{"compound": "clean (110)-oriented RuAl surface", "system": "surface Ru atom (bonded to 6 Al and 4 Ru, and to C and Al of the adsorbate; 0.2 Å above the adsorbate-free surface's top heavy atom) beside reacted AlHMe2 (split into C2H6Al (on Ru) and H (on Ru)), adsorbed at an areal density of 1.00/nm²", "method": "r2SCAN+rVV10", "remark": "other products may be lower", "shortest Ru–Al bond [angstrom]": 2.58, "longest Ru–Al bond length [angstrom]": 2.73, "minimum Ru–Ru bond length [angstrom]": 2.97, "largest bonded Ru–Ru distance [angstrom]": 3.10, "Ru–C bond length to the adsorbate [angstrom]": 2.31, "Ru–Al bond length to the adsorbate [angstrom]": 2.45}